1. La<sub>2</sub>CdSi(010) surface (space group Amm2, no. 38), slab thickness = 4.5 Å: PBE surface energy per unit area 0.84 J/m^2
2. TiWO<sub>4</sub>(100) surface (space group I-4m2, no. 119), slab thickness = 5.8 Å: r2SCAN+SOC (remark: doubtful: it includes the strain energy of another functional's geometry) surface energy per unit area 1.39 J/m^2
3. HgCd<sub>2</sub>S<sub>2</sub>Se(11-20) surface (space group P3m1, no. 156), slab thickness = 4.2 Å: PET-OMat-S (machine-learned potential) surface energy per unit area 0.20 J/m^2
4. chalcopyrite CuGaTe<sub>2</sub>(110) surface (space group I-42d, no. 122), slab thickness = 8.6 Å: r2SCAN (remark: doubtful: it includes the strain energy of another functional's geometry) surface energy per unit area 0.37 J/m^2
5. NiAs<sub>2</sub>(111) surface (space group Fm-3m, no. 225), slab thickness = 10.0 Å: MACE-MPA-0 (machine-learned potential) surface energy per unit area 0.34 J/m^2
6. Pd(001) surface (space group Fd-3m, no. 227), slab thickness = 8.4 Å: SevenNet-0 (machine-learned potential) surface energy per unit area 1.51 J/m^2 [measured: Pd (fcc, Fm-3m): mean surface energy = 2.1 J/m²]
7. Sn<sub>2</sub>CGe(11-20) surface (space group R3m, no. 160), slab thickness = 7.7 Å: LDA surface energy per unit area 0.73 J/m^2
8. HfZrO<sub>4</sub>(100) surface (space group Pmmn, no. 59), slab thickness = 5.4 Å: PBE surface energy per unit area 1.70 J/m^2
9. PtNiGe(100) surface (space group Pmmn, no. 59), slab thickness = 7.0 Å: MACE-MPA-0 (machine-learned potential) surface energy per unit area 1.11 J/m^2
10. NbW<sub>2</sub>CrP<sub>2</sub>(110) surface (space group P4mm, no. 99), slab thickness = 4.5 Å: PBE (remark: doubtful) surface energy per unit area 1.70 J/m^2
11. rocksalt MgSe(001) surface, slab thickness = 10.9 Å: PET-OMAD-S (machine-learned potential) surface energy per unit area 0.36 J/m^2
12. PtCu<sub>4</sub>(001) surface (space group Immm, no. 71), slab thickness = 6.5 Å: SevenNet-l3i5 (machine-learned potential) surface energy per unit area 1.86 J/m^2
13. In4Sn (space group C2/m), (010) surface, 7.1 Å film: LDA (remark: doubtful: it includes the strain energy of another functional's geometry) surface energy per unit area 0.57 J/m^2
14. MnCo2 (space group P-3m1), (0001) surface, 6.0 Å film: MS2 (remark: doubtful: it includes the strain energy of another functional's geometry) surface energy per unit area 2.58 J/m^2
15. Ta2As3P (space group Cm), (010) surface, 5.0 Å film: revPBE (remark: doubtful: it includes the strain energy of another functional's geometry) surface energy per unit area 1.64 J/m^2
16. L12 AlCu<sub>3</sub>(111) surface, slab thickness = 6.4 Å: PBEsol (remark: doubtful: it includes the strain energy of another functional's geometry) surface energy per unit area 1.82 J/m^2
17. TiGeSi(110) surface (space group F222, no. 22), slab thickness = 8.4 Å: optB86b-vdW (remark: doubtful: it includes the strain energy of another functional's geometry) surface energy per unit area 2.14 J/m^2
18. FeNi<sub>2</sub>(110) surface (space group I4/mmm, no. 139), slab thickness = 8.9 Å: LDA (remark: doubtful: it includes the strain energy of another functional's geometry) surface energy per unit area 2.89 J/m^2
19. Ti<sub>2</sub>N<sub>2</sub>O(010) surface (space group Cmc2<sub>1</sub>, no. 36), slab thickness = 12.1 Å: PBE surface energy per unit area 1.31 J/m^2
20. Fe (space group Fm-3m), (111) surface, 17.7 Å film: MACE-MPA-0 (machine-learned potential) surface energy per unit area 2.41 J/m^2 [measured: Fe (δ, Im-3m): mean surface energy = 2.22 J/m² (high temperature, near melting point)]
21. CsSrBr<sub>3</sub>(001) surface (space group Pnma, no. 62), slab thickness = 16.2 Å: PBEsol surface energy per unit area 0.22 J/m^2
22. pyrite-type MgF<sub>2</sub>(001) surface, slab thickness = 4.9 Å: r2SCAN surface energy per unit area 0.92 J/m^2
23. W<sub>3</sub>Re(010) surface (space group Immm, no. 71), slab thickness = 6.6 Å: r2SCAN surface energy per unit area 3.38 J/m^2
24. IrCo<sub>5</sub>(010) surface (space group Cmmm, no. 65), slab thickness = 5.3 Å: MACE-MPA-0 (machine-learned potential) surface energy per unit area 2.70 J/m^2
25. MoRu(11-20) surface (space group P-6m2, no. 187), slab thickness = 9.7 Å: PBE surface energy per unit area 2.63 J/m^2
26. YGaAl<sub>2</sub>N<sub>4</sub>(010) surface (space group C2/m, no. 12), slab thickness = 7.7 Å: LDA (remark: doubtful: it includes the strain energy of another functional's geometry) surface energy per unit area 2.53 J/m^2
27. alpha-cristobalite SiO<sub>2</sub>(001) surface (space group P4<sub>1</sub>2<sub>1</sub>2, no. 92), slab thickness = 8.8 Å: LDA (remark: doubtful: it includes the strain energy of another functional's geometry) surface energy per unit area 2.23 J/m^2 [measured: SiO2 (amorphous): mean surface energy = 0.259 J/m² (296 K, surface in air, HF solution calorimetry)]
28. InGaAlBSb<sub>4</sub>(010) surface (space group Cm, no. 8), slab thickness = 10.7 Å: PBE surface energy per unit area 0.25 J/m^2
29. CuPt-ordered In<sub>2</sub>AsSb(11-20) surface, slab thickness = 8.9 Å: r2SCAN (remark: doubtful: it includes the strain energy of another functional's geometry) surface energy per unit area 0.45 J/m^2
30. SrCo<sub>2</sub>As<sub>2</sub>(101) surface (space group I4/mmm, no. 139), slab thickness = 7.5 Å: r2SCAN (remark: doubtful: it includes the strain energy of another functional's geometry) surface energy per unit area 1.02 J/m^2
31. TiSiO4 (space group Cmmm), (010) surface, 9.5 Å film: rigid-ion Morse (force field) surface energy per unit area 1.78 J/m^2
32. Pd<sub>4</sub>S(001) surface (space group P-42<sub>1</sub>c, no. 114), slab thickness = 8.3 Å: r2SCAN surface energy per unit area 1.39 J/m^2